{"formula": "Nb2O5", "sg": "Pmmn", "xc": "rVV10", "max. Γ phonon freq. (computed cell) [1/cm]": 939.9}